transition-state theory on r²SCAN+rVV10 gives tricarbonyl(trimethylenemethane)ruthenium adsorbed on a full inhibitor layer of (dimethylamino)trimethylsilane (bound by SiMe3(NMe2) + H* → SiC3H9* + C2H7N; 3.1 per nm²), less one molecule per cell, on hydroxylated monoclinic HfO2(-111), with 2.3 terminal OH and 2.3 bridging OH per nm² (1.31 nm² cell, gas at 10 Pa) (remark: not checked against measurements; the reference layer relaxed to a lower form; with estimated vibrations) a common logarithm of the fraction of sites occupied by the intact molecule at equilibrium at 250 °C, disregarding reactions of -9.1.